When one chlorine atom captured by a single vacancy in Fe (iron) (No. 229) (FM) is calculated with PBEsol on rescaled RPBE geometries (remark: not checked against measurements; the small cell strains the interstitial, raising its energy), the log10 of the vacancy concentration per host atom required to trap 50% of the Cl at 100 °C is -66.0, the log10 of the vacancy concentration per host atom required to trap 50% of the Cl at 400 °C is -37.3 and the log10 of the vacancy concentration per host atom required to trap 50% of the Cl at 800 °C is -24.0. When the gas-phase abstraction Ru(CH3)Cp(CO)2 + Cl → Ru(CH2)Cp(CO)2 + HCl is calculated with ωB97X-D3(BJ), the Hirshfeld partial charge on the Ru atom of the first product is 0.33 e, the r_Cl–H (new bond in product 2) is 1.28 Å, the Mayer bond order between the newly bonded Cl and H atoms in the second product is 0.99 and the Hirshfeld atomic charge of Cl in the second reaction product is -0.13 e. We ran RPBE-D3//r2SCAN+rVV10 on Sn(NMe2)4 adsorbed on Ge(100)-(2×1), with one H on each dimer atom (molecular adsorption, coverage 0.78 nm⁻²) (remark: not checked against measurements; at best metastable, as a reacted form is lower in r2SCAN+rVV10) and found that its Ead (negative values indicate attraction to the surface) is -0.63 eV. We ran r2SCAN+rVV10 on Hf(NEtMe)4 adsorbed on bare Al(111) (molecular adsorption, coverage 0.69 nm⁻²) and found that its deformation energy of the substrate is 0.60 eV, its adsorbate strain energy (distortion/interaction analysis) is 3.13 eV, its interaction energy of the strained adsorbate and surface in the distortion/interaction analysis is -5.23 eV and its Ec^nl contribution to E_ads is -0.98 eV. We ran RPBE on diffusion of the pair of substitutional P and a vacancy on Al sites in bulk CsCl-type RhAl (remark: not checked against measurements) and found that its migration energy is 2.13 eV. We ran HSE06-D3(BJ)//r2SCAN+rVV10 on the reaction O-H* + AlMe3 → O-AlMe2* + CH4 (first ligand exchange) on α-cristobalite SiO2(101) with 2.4 OSi(CH3)3 nm⁻² and 2.4 OH nm⁻² (slab area 1.63 nm² per cell) and found that its computed E_LUMO − E_HOMO of the thin slab before the step (surface states counted) is 6.73 eV, its E_HOMO (slab, vs. vacuum, before reaction) is -7.51 eV, its slab LUMO energy relative to vacuum before the reaction step is -0.79 eV, its computed HOMO–LUMO gap of the thin slab at the TS (including surface states) is 5.92 eV, its computed E_LUMO − E_HOMO of the thin slab after the step (surface states counted, any volatile product removed) is 6.12 eV and its position of the slab's highest filled level on the vacuum scale following the reaction and release of any volatile product is -6.85 eV. We ran DD-PBE0 on HSE06 geometries on titanium on the aluminum site neighboring yttrium on the aluminum site in wurtzite aluminum nitride (No. 186) (charge -1, spin 1, about Cs symmetry, nucleus: Al with 4 N at 1.85 to 1.92 Å, 2.87 Å from the atom with the most spin, mean of 2 alike) (remark: the isotropic part lacks core polarization) and found that its isotropic component of the aluminum-27 hyperfine interaction is 5.62 MHz and its ²⁷Al anisotropic hyperfine constant b (A∥ = a + 2b) is 0.43 MHz. We ran PBEsol on HSE06 geometries on interstitial O next to interstitial O in HfO2 (Pca21) (charge +1, spin 1/2, about C1 symmetry, nucleus: O with 3 Hf at 2.06 to 2.18 Å, 3.36 Å from the atom with the most spin) (remark: this charge is never the stable one; the electron may be partly the host's own) and found that its ¹⁷O A_iso is -2.93 MHz, its ¹⁷O anisotropic HFCC A_aniso (A∥ = A_iso + 2A_aniso) is -4.06 MHz, its ¹⁷O NQCC is 1.46 MHz and its site spin magnetisation (Voronoi-cell integration) is 0.025 electrons. When an ordered monolayer of the phosphonic acid C12H27O3P (R-PO(OH)2 → RPO3* + H2, R = dodecyl) on clean nickel (111) surface (molecules packed at 3.85 per nm², 1 to a cell) is calculated with optB88-vdW on rev-vdW-DF2 geometries (remark: not checked against measurements; noisy by about 0.05 eV), the φ (uncoated substrate) is 5.39 eV. When initially bare tetragonal SrTiO3(001), SrO-ended, after replacing 0.8 O per nm² by S (1.21 nm^2 surface supercell) is calculated with HSE06//r2SCAN+rVV10, the Ev of the slab's upper half relative to E_vac is -4.94 eV and the lowest unoccupied eigenvalue of the upper half of the slab, aligned to the vacuum level is -1.85 eV. We ran HSE06 ΔSCF on r2SCAN+rVV10 geometries on a Cl atom (bonded to 3 Zn of the surface) of reacted SiMe3Cl (split into C3H9FSi (with F from the slab, with no bond to the surface) and Cl (on Zn)) on fluorinated wurtzite ZnO(0001), with 5.6 bridging F per nm² (0.92 nm⁻² coverage) (remark: its lab check passed, but had no case like this; the slab has an unscreened polarization field; the slab's own field lowers the top's lines by roughly 0.2 eV against the substrate's; other products may be lower) and found that its BE(Cl 2p3/2) relative to E_vac of the surface prior to adsorption (single-line experimental calibration) is 204.31 eV. When an In atom (neighbours O at 2.06, 2.15, 2.18, 2.19, 2.20 and 2.29 Å; nearest metal Ga at 3.00 Å; 3.15 Å from the defect) at interstitial H (charge +1; as a hydroxyl; nearest metals Ga at 2.5 Å, Ga at 2.6 Å, Ga at 2.8 Å, Ga at 2.9 Å and In at 3.1 Å) in a-InGaO (In:Ga = 1:2) is calculated with HSE06 on r2SCAN geometries (remark: such values missed their lab check, which had only other elements; a learned potential made the glass; includes a lasting rearrangement of the glass), the ¹¹⁵In C_Q is 209 MHz and the ηQ is 0.49.